First-principles data

Q: What does HSE06 on r²SCAN+rVV10 geometries give for layered hexagonal (held flat) GaN with P on 4.17% of the anion sites (stress-free, Ga48P2N46 cell) (remark: not checked against measurements)?
A: The VBM relative to wurtzite, aligned at the anions is 0.26 eV and the ΔEc relative to wurtzite (anion-aligned) is -0.10 eV.

Task: estimate the HSE06 on r²SCAN+rVV10 geometries result for cubic rocksalt (B1) Zn0.67Mg0.33O doped with lanthanum on 4.17% of the cation sites, charge-balanced by vacancies on 2.08% of the cation sites (unstressed, disorder represented by a single Zn29Mg16La2O48 quasirandom cell) (remark: not checked against measurements).
Answer: VBM relative to wurtzite, aligned at the anions 0.20 eV and ΔEc relative to wurtzite (anion-aligned) 0.43 eV

Task: estimate the HSE06 on r²SCAN+rVV10 geometries result for sphalerite-type GaN with Be and Si occupying 25% and 25% of the cation sublattice, respectively (unstressed, disorder represented by a single Ga24Be12Si12N48 quasirandom cell) (remark: not checked against measurements).
Answer: VBM relative to wurtzite, aligned at the anions -0.26 eV and ΔEc relative to wurtzite (anion-aligned) -0.25 eV

Task: estimate the HSE06 on r²SCAN+rVV10 geometries result for sphalerite-type GaN with Li and Zr occupying 8.33% and 16.7% of the cation sublattice, respectively (unstressed, disorder represented by a single Ga36Zr8Li4N48 quasirandom cell) (remark: not checked against measurements).
Answer: VBM relative to wurtzite, aligned at the anions 0.32 eV and ΔEc relative to wurtzite (anion-aligned) -0.24 eV